Simulation summary

* non-crystalline InGaZnO4 formed by cooling at 270 kelvin per picosecond, Ga atom (neighbours O at 1.84, 1.85, 1.87 and 1.88 Å; nearest metal Ga at 3.07 Å; 3.31 Å from the defect) at an O vacancy (charge +1; the missing O was bonded to 2 In and 1 Ga; nearest metals In at 1.1 Å, In at 2.4 Å, Ga at 2.9 Å, Ga at 3.3 Å and Zn at 3.7 Å): r²SCAN (remark: not checked against measurements; a learned potential made the glass; the structure isn't a minimum in HSE06; this method's Ga and In couplings were 30 to 70% too small in two measured radicals; the isotropic part lacks core polarization; this form is never the stable one in HSE06) isotropic ⁶⁹Ga hyperfine coupling 48.0 MHz, principal ⁶⁹Ga hyperfine value (smallest in size) 46.7 MHz, principal ⁶⁹Ga hyperfine value (middle in size) 47.7 MHz, principal ⁶⁹Ga hyperfine value (largest in size) 49.7 MHz
* N2 adsorbed on the Ir(211) surface: r²SCAN+rVV10//rev-vdW-DF2 (remark: the same calculation in rev-vdW-DF2 missed its lab check) adsorption energy (negative if bound) -1.13 eV, formation energy (against NH3(g) and H2(g)) 0.86 eV
* amorphous Ga-Zn oxide (Ga:Zn = 1:5), Zn atom (neighbours O at 1.96, 2.03 and 2.03 Å; H at 1.65 Å; nearest metal Zn at 2.77 Å; 1.65 Å from the defect) at interstitial H (charge -1; as H on metal; nearest metals Zn at 1.6 Å, Zn at 1.8 Å, Zn at 2.6 Å, Ga at 2.9 Å and Zn at 3.2 Å): LAK ΔSCF on r²SCAN geometries (remark: not checked against measurements; a learned potential made the glass; usually not the lowest form at this charge; without the cell's charged background, about 0.2 eV higher per unit of positive charge) core-level Zn 2p binding-energy shift (relative to its element's mean in the defect-free film) 0.23 eV
* •Si≡Si_3 centre near the interface of Si(001)/SiO2/Al:HfO2, 0.7 Å into the Si from interface 1, the upper (001) face of Si against SiO2: TASK (remark: one site in one model; one charge is only metastable; the same calculation in HSE06 failed its lab check) transition level above valence band of Si (+1/0) -0.29 eV
* β-Ga2O3 (C2/m, monoclinic), manganese replacing gallium (Mn_Ga), in its lowest form at each charge: r²SCAN (remark: the supercell may bias an open shell's anisotropy; not checked against measurements) lowest principal value of the elastic dipole (positive if it expands the crystal) (charge -1, Fermi level at the valence band top) 7.0 eV, middle principal value of the elastic dipole (positive if it expands the crystal) (charge -1, Fermi level at the valence band top) 7.8 eV, highest principal value of the elastic dipole (positive if it expands the crystal) (charge -1, Fermi level at the valence band top) 8.9 eV
* clean W(110), dichlorobis(cyclopentadienyl)hafnium adsorbed on a full inhibitor layer of acetic acid (bound by AcOH → C2H3O2* + ½ H2; 7.4 per nm²), less one molecule per cell,, 1.48 nm² cell, gas at 10 Pa: transition-state theory on optB88-vdW//r²SCAN+rVV10 (remark: not checked against measurements; with estimated vibrations) log10 of the equilibrium fractional coverage by the intact molecule, ignoring reactions (250 °C) -9.3
* alpha-quartz SiO2 (P3221), C on O's site next to interstitial Cu, charge +1, spin 1, about C1 symmetry, nucleus: O with 2 Si at 1.60 to 1.62 Å, 2.84 Å from the atom with the most spin: DD-PBE0 on HSE06 geometries (remark: the ground state is unsure) isotropic ¹⁷O hyperfine coupling a -3.34 MHz, axial ¹⁷O hyperfine coupling b (A∥ = a + 2b) -1.96 MHz, quadrupole coupling eQVzz/h of ¹⁷O -5.37 MHz, net spin on the atom (in its Voronoi cell) 0.023 electrons
* amorphous 5:1:3 indium-gallium-zinc oxide, O atom (bonded to 3 In and 1 Zn; 3.40 Å from the defect) at an O vacancy holding one H (charge -1; as H on metal; the missing O was bonded to 1 Ga and 2 Zn; nearest metals In at 1.6 Å, In at 1.8 Å, Zn at 1.9 Å, Zn at 3.5 Å and In at 3.6 Å): HSE06 on r²SCAN geometries (remark: such values missed their lab check; a learned potential made the glass; it may ionize in a larger cell; metals trap two of the electrons, and in HSE06 such forms are almost never as stable as charge +1) quadrupole coupling C_Q of ¹⁷O 1.80 MHz
* an isolated pair of neutral Fe and W atoms, lowest electronic state found, head-on collision, by centre-of-mass energy: scalar-relativistic Hartree-Fock (remark: not checked against measurements; lacks spin-orbit coupling, which matters here) distance of closest approach (at 10 eV) 1.644 Å, distance of closest approach (at 30 eV) 1.325 Å, distance of closest approach (at 100 eV) 1.057 Å
* bare TiSi2(001) in the C54 phase, reaction Ru(chd)(CO)3 → Ru(CO)3* + chd* (with further changes of bonds; Ru(chd)(CO)3 = tricarbonyl(1,3-cyclohexadiene)ruthenium), 1.57 nm² cell: optB88-vdW//r²SCAN+rVV10 (remark: r2SCAN+rVV10 missed its lab check on barriers; a lower path may exist; other bonds change too; the slab has a lower form) transition-state energy (relative to the separated reactants) -2.30 eV
* acid dissociation [Sb(OH)5(H2O)] ⇌ [Sb(OH)6]⁻ + H⁺ in water: PBE0-D3(BJ)/SMD//B3LYP-D4 with 12 explicit outer waters (remark: the same calculation in ωB97M-V/SMD missed its lab check; the method's mean absolute error on like measurements is 2.2 log units) pKa at 25 °C 3.5
* theta-Al2O3, nitrogen replacing oxygen (N_O), charge 0, spin 1/2, on the O site with 3 Al at a mean 1.79 Å, about Cs symmetry, nucleus: O with 3 Al at 1.75 to 1.87 Å, 2.85 Å from the atom with the most spin, mean of 2 alike: r²SCAN on HSE06 geometries (remark: in a test radical the isotropic part was over 25% off the all-electron value) isotropic ¹⁷O hyperfine coupling a -2.50 MHz, axial ¹⁷O hyperfine coupling b (A∥ = a + 2b) -2.57 MHz
* Hf0.5Zr0.5O2 in the tetragonal P42/nmc phase with 6.25% lutetium and 6.25% tantalum substitution on the cation sublattice, stress-free, one quasi-random Hf14Zr14Lu2Ta2O64 cell: HSE (remark: not checked against measurements; the tetragonal cell is distorted, and is tetragonal only on average) mean optical permittivity 4.55
* a free-standing (001) film of 4 cation layers cut from tetragonal (P42/nmc) HfO2, indexed on a 3.6 × 3.6 × 5.2 Å cell, with 2 H2O taken up on each face per 25 Å² cell: r²SCAN+rVV10 (remark: not checked against measurements; the film left that phase as it relaxed, and what it became depends on the search) spacing between cation layers 1 and 2 (counted from the surface, mean of both faces) 2.629 Å, spacing between cation layers 2 and 3 (counted from the surface, mean of both faces) 2.613 Å
* one yttrium atom on an unsupported, defect-free monolayer of 1T-HfSe2: HSE06+rVV10 on r²SCAN+rVV10 geometries (remark: the same calculation in r2SCAN+rVV10 missed its lab check; may not be converged) binding energy (at its deepest site, against the free atom, positive if bound) 4.14 eV, energy relative to the free atom (at the transition state for passing through) -1.40 eV
* hydrogen-terminated Si(001)-2×1 surface, in-plane strain +1.5% (positive = tensile), reaction GeH4(g) + H* → GeH3* + H2(g) (exchange with a surface group; the molecule's Ge atom gives one of its own H atoms to the leaving group, and takes the surface's) at a surface Si atom, 2.44 nm² cell: ωB97M-V//r²SCAN+rVV10 (remark: not checked against measurements) adsorption energy before reaction (negative if bound) -0.28 eV, reaction energy (from the separated reactants to the separated products) -0.25 eV, reaction energy (from the separated reactants to the adsorbed products, before desorption) -0.29 eV, desorption energy of the gaseous product 0.04 eV